Compound & System & Method & Remark & E$_f$ (q = -1) [eV] \\
\hline
a Si vacancy near the interface of Si2N2O on Si(001) & 2.3 Å into the Si from interface 1, at a site bonded to 4 Si, Fermi level at the VBM of Si, against Si & HISS & one site in one model; a nearby site is lower; a lower state of another sort isn't counted; not checked against measurements & 5.22 \\